Calculated properties

compound, case, method, remark, "log10 of the reactive uptake coefficient at 300 °C, excluding site blocking by the layer"
the reaction Si2H6* → SiH3SiH2* + H* on Mo(110) precovered with 8.9 Cl per nm², 1.12 nm² cell, harmonic transition-state theory on optB88-vdW//rev-vdW-DF2, "the same calculation in rev-vdW-DF2 missed its lab check on clean surfaces' barriers; the layer rearranges into a higher form than its reference, and a lower one may exist; the barrier may be far too high, as the top wasn't joined to the reactant; getting through the layer probably has a higher barrier; no saddle, as the path falls straight to the products", -8.9